First-principles data

## SrP2PtO6 in #166
HSE06+BSE results
binding energy Eb of the lowest-energy direct exciton: 0.898 eV
lowest optically allowed excitonic transition energy: 1.954 eV

## RbCaSbCl6 in #149
HSE06+BSE results
binding energy Eb of the lowest-energy direct exciton: 1.190 eV
lowest optically allowed excitonic transition energy: 3.278 eV
index of refraction n at a wavelength of 589 nm accounting for electron-hole attraction: 2.002